Calculated properties

Crystal, Space group, Method, Result
Ag₂Mn₃P₄O₁₄, #2, r2SCAN+U, mean Bader basin volume (Ag) 17.9 Å³; mean Bader basin volume (Mn) 10.4 Å³; mean Bader basin volume (P) 2.8 Å³; mean Bader basin volume (O) 14.0 Å³
La3Rh2Sn7, Cmmm, r²SCAN, mean Bader basin volume (La) 24.0 Å³; mean Bader basin volume (Rh) 22.8 Å³; mean Bader basin volume (Sn) 27.3 Å³
TiMnKCl₆, #15, r2SCAN+U+rVV10, mean Bader basin volume (K) 21.6 Å³; mean Bader basin volume (Mn) 11.2 Å³; mean Bader basin volume (Ti) 9.5 Å³; mean Bader basin volume (Cl) 32.4 Å³
Ag₁₀Pd₂Sr, #69, r²SCAN, mean Bader basin volume (Sr) 19.0 Å³; mean Bader basin volume (Pd) 18.2 Å³; mean Bader basin volume (Ag) 18.9 Å³
ZnNi2O3(O2), Pmmn, r2SCAN+U+rVV10, mean Bader basin volume (Zn) 12.6 Å³; mean Bader basin volume (Ni) 9.7 Å³; mean Bader basin volume (O) 14.1 Å³
Sn₄Pt₃MnSr₂, #115, r²SCAN, mean Bader basin volume (Sr) 19.4 Å³; mean Bader basin volume (Mn) 16.6 Å³; mean Bader basin volume (Pt) 28.3 Å³; mean Bader basin volume (Sn) 23.4 Å³
AlZnCr₄C₂, #187, r²SCAN, mean Bader basin volume (Cr) 10.6 Å³; mean Bader basin volume (Zn) 15.6 Å³; mean Bader basin volume (Al) 13.4 Å³; mean Bader basin volume (C) 9.5 Å³
IrSr₂N, #123, r2SCAN+rVV10, mean Bader basin volume (Sr) 25.8 Å³; mean Bader basin volume (Ir) 40.0 Å³; mean Bader basin volume (N) 12.3 Å³
Ga₃Au₃Sr, #59, r²SCAN, mean Bader basin volume (Sr) 18.4 Å³; mean Bader basin volume (Au) 24.9 Å³; mean Bader basin volume (Ga) 15.8 Å³
stishovite (SiO2), P42/mnm, r²SCAN, mean Bader basin volume (Si) 2.5 Å³; mean Bader basin volume (O) 10.4 Å³
sinoite (disilicon dinitride oxide), -, r²SCAN, mean Bader basin volume (Si) 3.0 Å³; mean Bader basin volume (O) 17.9 Å³; mean Bader basin volume (N) 17.5 Å³
Pb₃Na₂Cl₈, #12, r2SCAN+rVV10, mean Bader basin volume (Na) 9.7 Å³; mean Bader basin volume (Pb) 24.1 Å³; mean Bader basin volume (Cl) 35.3 Å³
NiRh3, I4/mmm, r²SCAN, mean Bader basin volume (Ni) 10.3 Å³; mean Bader basin volume (Rh) 14.0 Å³
FeCuRb₂Cl₆, #225, r2SCAN+U, mean Bader basin volume (Rb) 26.3 Å³; mean Bader basin volume (Cu) 11.7 Å³; mean Bader basin volume (Fe) 9.7 Å³; mean Bader basin volume (Cl) 27.7 Å³
MgCeSbN, #129, r²SCAN, mean Bader basin volume (Ce) 19.1 Å³; mean Bader basin volume (Mg) 6.8 Å³; mean Bader basin volume (Sb) 46.1 Å³; mean Bader basin volume (N) 13.9 Å³
CuTl₂F₄, #139, r2SCAN+U, mean Bader basin volume (Tl) 28.4 Å³; mean Bader basin volume (Cu) 8.4 Å³; mean Bader basin volume (F) 13.3 Å³
TlFe2Br6, C2, r2SCAN+U+rVV10, mean Bader basin volume (Tl) 33.3 Å³; mean Bader basin volume (Fe) 13.7 Å³; mean Bader basin volume (Br) 40.0 Å³
CaAs2I8, P-1, r2SCAN+rVV10, mean Bader basin volume (Ca) 14.3 Å³; mean Bader basin volume (As) 20.5 Å³; mean Bader basin volume (I) 46.7 Å³
PdCa₄N, #15, r²SCAN, mean Bader basin volume (Ca) 18.2 Å³; mean Bader basin volume (Pd) 55.4 Å³; mean Bader basin volume (N) 23.5 Å³
AgMgF3, R-3c, r²SCAN, mean Bader basin volume (Ag) 17.7 Å³; mean Bader basin volume (Mg) 4.4 Å³; mean Bader basin volume (F) 12.5 Å³
PtAc₂LiO₆, #14, r²SCAN, mean Bader basin volume (Li) 2.8 Å³; mean Bader basin volume (Pt) 11.1 Å³; mean Bader basin volume (Ac) 20.1 Å³; mean Bader basin volume (O) 12.2 Å³
PtPd₂Ca₂, #15, r²SCAN, mean Bader basin volume (Ca) 13.5 Å³; mean Bader basin volume (Pd) 23.5 Å³; mean Bader basin volume (Pt) 28.5 Å³
RhSb3, Im-3, r²SCAN, mean Bader basin volume (Rh) 19.9 Å³; mean Bader basin volume (Sb) 26.7 Å³
Al₂Zn₃Sc₃, #63, r²SCAN, mean Bader basin volume (Sc) 12.8 Å³; mean Bader basin volume (Zn) 25.2 Å³; mean Bader basin volume (Al) 16.3 Å³